Computed values

formula; space group; system; theory; remark; ⁶⁹Ga isotropic hyperfine coupling [MHz]; anisotropic part (A∥ − a_iso)/2 of the ⁶⁹Ga hyperfine interaction [MHz]
wurtzite GaN; P63mc; interstitial N, charge 0, spin 1/2, about Cs symmetry, nucleus: Ga with 4 N at 1.90 to 1.93 Å, 1.9 Å from the atom with the most spin; HSE; the isotropic part lacks core polarization; -75.0; -3.26
beta-gallium sesquioxide; #12; C_O–v_O complex, charge +1, spin 1/2, on the O site with 3 Ga at a mean 1.91 Å and the O site with 4 Ga at a mean 2.01 Å, about Cs symmetry, nucleus: Ga with 4 O at 1.88 to 2.17 Å and 1 C at 1.91 Å, 1.91 Å from the atom with the most spin, mean of 2 alike; DD-PBE0 on HSE06 geometries; "this charge is never the stable one; the isotropic part lacks core polarization"; -205; 4.08